Computed values

F adatom on freestanding monolayer 1T-PtSe2 / rev-vdW-DF2 (remark: such values missed their lab check) / transition level above valence band (+1/0): 0.23 eV / transition level below conduction band (+1/0): 1.08 eV / transition level relative to the vacuum level (+1/0): -5.64 eV / transition level above valence band (0/-1): 0.82 eV / transition level below conduction band (0/-1): 0.48 eV / transition level relative to the vacuum level (0/-1): -5.04 eV
beta-gallia (space group C2/m, monoclinic), C substituting for O (C_O), O site type: 3 × Ga at mean 1.91 Å, spin polarization 0 μB at q = +2 and 1 μB at q = +1, metastable minimum used for q = +1 / DD-r²SCAN (remark: one charge is never the lowest (negative U)) / transition level above valence band (+2/+1): 3.43 eV / transition level below conduction band (+2/+1): 2.11 eV
a-InGaZnO (In:Ga:Zn = 3:1:1) with one O atom replaced by N, on O site, pre-defect bond distances 2.07 Å to Zn and 2.12/2.16/2.22 Å to In / HSE06 (remark: a learned potential made the glass; not checked against measurements, and a related check on crystals missed; one site in one model) / transition level above valence band (+1/-1): 1.50 eV
(O2)_Se defect in isolated 1L 1T-HfSe2 / r²SCAN+rVV10 (remark: depends on the cell's size; the same atoms are lower as another defect; one charge is never the lowest in HSE06 (negative U); such values missed their lab check) / transition level above valence band (0/-1): 0.54 eV / transition level below conduction band (0/-1): 0.41 eV / transition level relative to the vacuum level (0/-1): -5.36 eV
magnesia (space group Fm-3m, cubic), As substituting for Mg (As_Mg) / r²SCAN with HSE06 band edges (remark: a charge may not be stable; the host's gap may be too narrow) / transition level above valence band (0/-1): 5.76 eV / transition level below conduction band (0/-1): 0.78 eV / transition level above valence band (-1/-2): 5.89 eV / transition level below conduction band (-1/-2): 0.64 eV
monoclinic HfO2 (space group P21/c), interstitial N / r²SCAN with HSE06 band edges (remark: a lower state may be missing; a charge may not be stable; the host's gap may be too narrow) / transition level above valence band (+1/0): 2.33 eV / transition level below conduction band (+1/0): 3.35 eV / transition level above valence band (0/-1): 2.50 eV / transition level below conduction band (0/-1): 3.18 eV
diamond (carbon), substitutional Mg (Mg_C), global-minimum configuration found for each charge state / r²SCAN / transition level above valence band (-1/-2): 2.51 eV / pressure coefficient of the transition level's height above the valence band (-1/-2): 2 meV/GPa / pressure coefficient of the transition level's depth below the conduction band (-1/-2): 3 meV/GPa
GaAl7N8 (space group Cm), Co on Al's site, an ordered alloy, on the 2a site with 4 N neighbours at a mean 1.90 Å / DD-RSH-CAM (remark: less sure for a partly filled d or f shell; this method missed its lab check) / transition level above valence band (+1/0): 0.47 eV / transition level below conduction band (+1/0): 5.51 eV / transition level above valence band (0/-1): 2.39 eV / transition level below conduction band (0/-1): 3.59 eV
single C-for-S substitution in a freestanding 2H-WS2 monolayer strained in plane to εxx = εyy = +4% / HSE06 (remark: such values missed their lab check) / transition level above valence band (0/-1): 1.25 eV / transition level below conduction band (0/-1): 0.13 eV / transition level relative to the vacuum level (0/-1): -4.64 eV
alpha-quartz silicon dioxide, vacant O site neighboring a vacant Si site (Va_O–Va_Si), M_tot = 1 μ_B at q = +1, M_tot = 0 μ_B at q = 0 / r²SCAN (remark: one charge is never the lowest (negative U); this method missed its lab check) / transition level above valence band (+1/0): 0.43 eV / transition level below conduction band (+1/0): 6.18 eV
4H-silicon carbide (space group P6_3mc, hexagonal), interstitial B atom (B_i), M_tot = 0 μ_B at q = +3, M_tot = 1 μ_B at q = +2, metastable state at q = +3 / HSE06 / transition level above valence band (+3/+2): 0.78 eV / transition level below conduction band (+3/+2): 2.36 eV
gamma-InSe (space group R3m), Ge on Se's site, on the 3a site with 3 In neighbours at a mean 2.65 Å / DD-RSH-CAM (remark: a charge may not be stable) / transition level above valence band (-1/-2): 1.24 eV / transition level below conduction band (-1/-2): 0.21 eV
substrate-free 1L-GaSe with one adsorbed Bi atom / dielectric-dependent range-separated hybrid r²SCAN (remark: the defect holds the carrier little better than the perfect sheet does; a charge is only barely stable; such values missed their lab check) / transition level above valence band (0/-1): 3.65 eV / transition level below conduction band (0/-1): 0.08 eV / transition level relative to the vacuum level (0/-1): -3.14 eV
beta-silicon nitride (space group P6_3/m, hexagonal), N-on-Si antisite (N_Si), M_tot = 1 μ_B at q = -2, M_tot = 0 μ_B at q = -3 / r²SCAN (remark: this method missed its lab check) / transition level above valence band (-2/-3): 3.23 eV / transition level below conduction band (-2/-3): 1.76 eV
sapphire (aluminium oxide), Br substituting for O (Br_O) / r²SCAN with HSE06 band edges (remark: an unsure finite-size correction; the carriers may be the host's own; a charge may not be stable; the host's gap may be too narrow; this method missed its lab check) / transition level above valence band (+3/+2): 0.47 eV / transition level below conduction band (+3/+2): 7.64 eV
cubic cadmium(II) sulfide (space group F-43m, cubic), Mo substituting for Cd (Mo_Cd) / DD-RSH-CAM (remark: less sure for a partly filled d or f shell) / transition level above valence band (+2/+1): 1.54 eV / transition level below conduction band (+2/+1): 1.14 eV / transition level above valence band (+1/0): 2.24 eV / transition level below conduction band (+1/0): 0.44 eV